Simulation summary

trigonal yttrium oxyfluoride, As_O defect | hybrid DFT (HSE06) (remark: not checked against measurements) | lowest thermodynamically stable charge state: -1 e
Aurivillius-phase strontium bismuth tantalate (space group Cmc21, no. 36), Pt_Ta defect | hybrid DFT (HSE06) (remark: a lower state may be missing) | lowest thermodynamically stable charge state: -3 e